At the WC level, Ag1 Ba1 Ca1 Cu1 (Amm2) (remark: doubtful: it includes the strain energy of another functional's geometry) shows an E_f of -0.13 eV/atom.

At the PET-MAD-S 1.6 (machine-learned potential) level, PbMgSeTe (R3m) shows a bulk modulus K of 46 GPa.

According to SCAN, Al1 Cr3 (Pm3̄n) has a density of states N(E) averaged over approximately EF ± 0.2 eV of 0.693 states/eV per atom.

According to r2SCAN, ordered Al₀.₇₅Ga₀.₂₅P₀.₂₅As₀.₂₅Sb₀.₅ (Amm2) has a harmonic mean of the directional hole effective masses of 0.203 mₑ, a highest Gamma-point phonon wavenumber of the calculated cell of 381.0 1/cm and a ΔH_mix relative to Ga₄PAsSb₂ (Amm2) and Al₄PAsSb₂ (Amm2) of 6.663 meV per atom.

At the r2SCAN+rVV10 level, As1 Ga2 In1 S3 (Cm) (remark: doubtful: it includes the strain energy of another functional's geometry) shows an E_f of -0.69 eV/atom.

At the r2SCAN level, Ag1 Ga2 Zr1 (P4/mmm) shows an E_f of -0.41 eV/atom.

According to HSE06, Nb5 W3 (R32) has a bulk modulus K of 225 GPa.

At the r2SCAN level, In3Al3P2Sb4 (P3m1) (on the lattice of Ga3Al3P2Sb4) (remark: without LO-TO splitting) shows a highest optical phonon frequency at Γ of 466 1/cm.

According to PBEsol, Mg5Pd (P4/mmm) has a minimum optical phonon frequency ω_min at the Γ point (imaginary modes negative) of 82.87 1/cm, an ab-plane electron-phonon resistivity at 300 K of 5.502 micro-ohm cm, a c-axis electron-phonon resistivity at 300 K of 6.114 micro-ohm cm, an electron-phonon coupling parameter of 0.259 and an electron mean free path at 300 K of 20.34 nm.

At the PBEsol level, PdRuGe (P63/mmc) (remark: without LO-TO splitting) shows a highest optical phonon frequency at Γ of 250 1/cm.

According to SevenNet-l3i5 (machine-learned potential), MgLa2SiO6 (R-3) has a stiffness matrix element C11 of 199.3 GPa, a stiffness matrix element C12 of 192.1 GPa, a stiffness matrix element C13 of 95.75 GPa, a stiffness matrix element C33 of 309.4 GPa and a stiffness matrix element C44 of 49.07 GPa.

According to PET-MAD-S 1.6 (machine-learned potential), NbAsS (Immm) (on the lattice of NbPS) (remark: without LO-TO splitting) has a highest optical phonon frequency at Γ of 409 1/cm.

According to r2SCAN, Be2 Cd2 Hg1 Te5 (R3m) (remark: doubtful) has an average κL at 300 K of 1.156 W/m-K, a 300 K lattice thermal conductivity (LTC) transverse to the c axis of 1.492 W/m-K, a κL along the c axis at 300 K of 0.484 W/m-K and a directionally averaged lattice thermal conductivity at 300 K without isotope scattering of 1.170 W/m-K.

At the PBEsol level, Ba2AlAu (P3m1) shows a bulk modulus K of 16 GPa.

According to GFN1-xTB (tight binding), Nb1 S1 Se3 W1 (P3m1) (+1.6% biaxial strain in the (0001) plane) (remark: doubtful: it relaxed to a cell whose proportions differ from the given one's by over 8%; without LO-TO splitting) has a highest optical phonon frequency at Γ of 314 1/cm.

According to HSE06, Ag1 Al4 Cu2 (I4/mmm) (on the lattice of RhCu2Al4) has a density of states N(E) averaged over approximately EF ± 0.2 eV of 0.220 states/eV per atom.